Calculated properties

- Cd<sub>2</sub>LiTe<sub>4</sub>Y [P3m1, no. 156]: r2SCAN+rVV10 E<sub>form</sub> -1.0 eV per atom
- Mo<sub>3</sub>O<sub>4</sub> [P6<sub>3</sub>/m, no. 176]: r²SCAN E<sub>form</sub> -1.5 eV per atom